DFT results

Formula & Space group & Case & Theory & Result \\
\hline
WVO$_{4}$ & #13 & - & DFT (PBEsol) & magnetization M 0.49 μ_B/atom \\
Fe2Ni & I4/mmm & - & DFT (PBE) & magnetization M 1.89 μ_B/atom \\
K$_{2}$SnF$_{6}$ & #225 & - & DFT-LDA & average volume per atom 14.9 Å³ per atom \\
InGa2P3 & P3m1 & - & PW91 & average volume per atom 23.0 Å³ per atom \\
Si$_{5}$Ge$_{2}$CSn$_{2}$ & #44 & at a pressure of 1.5 GPa & PET-MAD-S 1.6 (machine-learned potential) & average volume per atom 20.5 Å³ per atom \\
CoPd$_{2}$Fe & #10 & - & DFT (PBEsol) & near-Fermi-level density of states (DOS, window half-width ≈ 0.2 eV) 0.955 states/eV per atom; mean Fermi speed 3.164 10⁵ m/s; spin polarization P close to the Fermi level -70.84 %; maximum atom-resolved spin moment 2.947 Bohr magnetons; Drude ħω_p (rms average over x, y and z) 6.165 eV; orientationally averaged ρλ figure of merit 7.689 10⁻¹⁶ Ω m² \\
BaSrTi2O6 & Cm & - & r2SCAN meta-GGA & unit-cell parameter a 5.612 angstrom; b-axis lattice constant 5.604 angstrom; lattice parameter c 7.925 angstrom; ρ 5.552 g/cc; mean distance to the closest neighbouring atom 2.069 angstrom; interaxial angle β in the conventional cell 90.11 degrees \\
HfMoN$_{2}$ & #187 & - & PET-OMat-S (machine-learned potential) & formation energy -1.04 eV per atom \\